First-principles data

According to r²SCAN, PbTe5O11 (C2/c) has an effective mass of electrons of 3.10 m0.
According to r²SCAN, Ca3Ga3SbSi2O14 (P321) has an EFG Vzz (Ca) of -1.81 ×10²¹ V/m², a Ca-site field-gradient asymmetry parameter of 0.43, a magnitude of the Ca quadrupole coupling constant of 1.78 MHz, a highest Ca NQR frequency of 0.375 MHz, an EFG Vzz (Ga) of -5.81 ×10²¹ V/m² and a Ga-site field-gradient asymmetry parameter of 0.30.